We ran PBEsol on ordered Ga0.8Al0.2P0.6As0.4 (space group R3m) and found that its m_h* (harmonic average over directions) is 0.173 m0, its G_VRH is 47.55 GPa, its Young's modulus E in the Hill approximation is 118.8 GPa, its elastic stiffness coefficient c11 is 151.0 GPa and its elastic stiffness coefficient c12 is 47.77 GPa.

When BaZnH2O2At2 (space group Cm) is calculated with r2SCAN, the m_h* (harmonic average over directions) is 1.099 m0.

When ordered Rb0.5Li0.5IO3 (space group Pm) is calculated with r2SCAN+rVV10, the m_h* (harmonic average over directions) is 0.698 m0.

We ran PBEsol on KScPo2 (space group P63/mmc) and found that its m_h* (harmonic average over directions) is 0.223 m0, its G_VRH is 16.49 GPa, its Young's modulus E in the Hill approximation is 41.52 GPa, its elastic stiffness coefficient c11 is 51.04 GPa and its elastic stiffness coefficient c12 is 19.14 GPa.

When Zr3PtS3Se5 (space group P3m1) is calculated with r2SCAN+rVV10, the m_h* (harmonic average over directions) is 0.291 m0.

We ran mBJ on LuScNb2O8 (space group I-4m2) and found that its m_h* (harmonic average over directions) is 1.843 m0.

When TlPbGaF6 (space group P3) is calculated with r2SCAN, the m_h* (harmonic average over directions) is 1.847 m0, the G_VRH is 12.92 GPa, the Young's modulus E in the Hill approximation is 31.85 GPa, the elastic stiffness coefficient c11 is 57.80 GPa and the elastic stiffness coefficient c12 is 29.07 GPa.

We ran PBEsol on ordered ZrTa0.5Nb0.5O4F (space group P2) (remark: doubtful) and found that its m_h* (harmonic average over directions) is 2.092 m0.